Cr₂SrKRbO₈ in No. 160, +1.5% isotropic strain within the (0001) plane by SevenNet-0 (machine-learned potential) => strain energy 1.325 meV atom⁻¹, mean in-plane stress σ_∥ (positive = tensile) 0.848 GPa
GeSi₂O₆ in No. 21, -0.8% isotropic strain within the (001) plane by PBEsol => strain energy 0.732 meV atom⁻¹, mean in-plane stress σ_∥ (positive = tensile) -0.870 GPa
Hf₂PbSrO₆ in No. 44, +1.5% (100) biaxial strain, out-of-plane dimension fixed by MACE-MPA-0 (machine-learned potential) => strain energy 7.279 meV atom⁻¹, mean in-plane stress σ_∥ (positive = tensile) 5.252 GPa
PdScLiGe in No. 215, -1.5% (111) biaxial strain, out-of-plane dimension fixed by PET-MAD-S 1.6 (machine-learned potential) => strain energy 4.960 meV atom⁻¹, mean in-plane stress σ_∥ (positive = tensile) -3.351 GPa
C14H18Ag2Cl4N2 in C2/m, -3% biaxial strain in the (001) plane by rVV10 => strain energy 2.093 meV atom⁻¹, mean in-plane stress σ_∥ (positive = tensile) -1.041 GPa
SnC6Si in Amm2, +2% uniaxial strain along [010] by r²SCAN+rVV10 => strain energy 0.352 meV atom⁻¹, applied uniaxial stress (σ > 0 for tension) 0.467 GPa
KClF6 in R-3m, +1.6% biaxial strain in the (11-20) plane, other dimensions held by PBEsol => strain energy -0.200 meV atom⁻¹, mean in-plane stress σ_∥ (positive = tensile) 0.525 GPa
AlNi₄Y₂Si₃ in No. 115, -0.8% isotropic strain within the (001) plane by PET-OMat-S (machine-learned potential) => strain energy 0.849 meV atom⁻¹, mean in-plane stress σ_∥ (positive = tensile) -1.111 GPa
PdSBr in No. 12, +3% isotropic strain within the (001) plane by vdW-DF-cx => strain energy 8.744 meV atom⁻¹, mean in-plane stress σ_∥ (positive = tensile) 2.008 GPa
IrPtRh4Ni2Al8 in Imm2, -3% uniaxial strain along [001] by MACE-MPA-0 (machine-learned potential) => strain energy 7.444 meV atom⁻¹, applied uniaxial stress (σ > 0 for tension) -5.542 GPa
MgPd5Al4 in P4/mmm, -3% biaxial strain in the (100) plane, other dimensions held by r2SCAN (remark: doubtful) => strain energy 27.79 meV atom⁻¹
HgZnSSe in No. 156, -3% isotropic strain within the (10-10) plane by vdW-DF-C09 => strain energy 9.902 meV atom⁻¹, mean in-plane stress σ_∥ (positive = tensile) -2.296 GPa
MoMg₃N₄ in No. 31, +1.5% isotropic strain within the (010) plane by SevenNet-0 (machine-learned potential) => strain energy 2.662 meV atom⁻¹, mean in-plane stress σ_∥ (positive = tensile) 2.156 GPa
GaCoU in No. 189, +2.4% (0001) biaxial strain, out-of-plane dimension fixed by MACE-MPA-0 (machine-learned potential) => strain energy 14.27 meV atom⁻¹, mean in-plane stress σ_∥ (positive = tensile) 5.495 GPa
Au4Ag2Cd3 in C2/m, -2.4% biaxial strain in the (010) plane by r2SCAN (remark: doubtful) => strain energy 9.251 meV atom⁻¹
Cu₄CoNb in No. 216, +3% isotropic strain within the (001) plane by BEEF-vdW => strain energy 18.02 meV atom⁻¹, mean in-plane stress σ_∥ (positive = tensile) 7.273 GPa
B2 IrAl in Pm-3m, +1.5% uniaxial strain along [001], other dimensions held by HSE06 => strain energy 2.113 meV atom⁻¹, applied uniaxial stress (σ > 0 for tension) 1.871 GPa
CrBi4Te7 in C2/m, -0.8% biaxial strain in the (010) plane by CHGNet 0.3.0 (machine-learned potential) => strain energy 0.315 meV atom⁻¹, mean in-plane stress σ_∥ (positive = tensile) -0.181 GPa
Al₂Ti₅C₃ MAX phase, +2% (11-20) biaxial strain, out-of-plane dimension fixed by SevenNet-l3i5 (machine-learned potential) => strain energy 11.30 meV atom⁻¹, mean in-plane stress σ_∥ (positive = tensile) 6.532 GPa
Ga₄CdSb₄Se in No. 160, +1.6% isotropic strain within the (0001) plane by PET-MAD-S 1.6 (machine-learned potential) => strain energy 4.602 meV atom⁻¹, mean in-plane stress σ_∥ (positive = tensile) 1.552 GPa
Y2BiO2 in I4/mmm, +2.4% uniaxial strain along [100] by r2SCAN (remark: doubtful) => strain energy 2.161 meV atom⁻¹
Rb4HfSe4 in I-42m, +0.75% biaxial strain in the (001) plane by PBEsol => strain energy 0.174 meV atom⁻¹, mean in-plane stress σ_∥ (positive = tensile) 0.189 GPa
Sn₄Cu₄Pt₃NiSc₄ in No. 215, +1% isotropic strain within the (001) plane by PET-OMat-S (machine-learned potential) => strain energy 0.485 meV atom⁻¹, mean in-plane stress σ_∥ (positive = tensile) 0.448 GPa
Lu₂YLa₃O₉ in No. 156, +0.5% uniaxial deformation along [0001] by PBEsol => strain energy 0.088 meV atom⁻¹, applied uniaxial stress (σ > 0 for tension) 0.524 GPa
tetragonal calcium titanium oxide perovskite, +2.4% uniaxial deformation along [100] by PBEsol => strain energy 4.462 meV atom⁻¹, applied uniaxial stress (σ > 0 for tension) 5.602 GPa
NbFeBiSrO₆ in No. 146, -2.25% (0001) biaxial strain, out-of-plane dimension fixed by SevenNet-l3i5 (machine-learned potential) => strain energy 11.49 meV atom⁻¹, mean in-plane stress σ_∥ (positive = tensile) -6.210 GPa
PtCoO2 in R-3m, +2.25% shear strain between [1-100] and [0001] by MACE-MPA-0 (machine-learned potential) => strain energy 0.894 meV atom⁻¹, shear stress 1.178 GPa
ReKBr₆ in No. 148, -1% isotropic strain within the (0001) plane by PET-OMat-S (machine-learned potential) => strain energy 0.324 meV atom⁻¹, mean in-plane stress σ_∥ (positive = tensile) -0.150 GPa
CdCu₇ in No. 225, -0.75% uniaxial deformation along [001] by GFN1-xTB (tight binding) => strain energy -0.080 meV atom⁻¹, applied uniaxial stress (σ > 0 for tension) 0.114 GPa
Sn₂RbCsO₃ in No. 166, applied [1-100]–[0001] shear of +2.4% by MACE-MPA-0+D3(BJ) (machine-learned potential) => strain energy 0.455 meV atom⁻¹, shear stress 0.235 GPa
Sn₂AuSr in No. 63, -1% uniaxial deformation along [100] by SevenNet-0 (machine-learned potential) => strain energy 0.146 meV atom⁻¹, applied uniaxial stress (σ > 0 for tension) -0.169 GPa
Ir₂Ta in No. 65, -1.5% uniaxial deformation along [100] by PET-OMat-S (machine-learned potential) => strain energy 3.130 meV atom⁻¹, applied uniaxial stress (σ > 0 for tension) -4.287 GPa